Computed values

- CH<sub>3</sub>O(ads) on Ir(111) at a preadsorbed hfac coverage of 1.9 nm⁻², 1.61 nm² cell, hfac: hexafluoroacetylacetonate: r2SCAN+rVV10//rev-vdW-DF2 (remark: the same calculation in rev-vdW-DF2 missed its lab check on clean surfaces) formation energy (against CH4(g), H2O(g) and H2(g)) 1.03 eV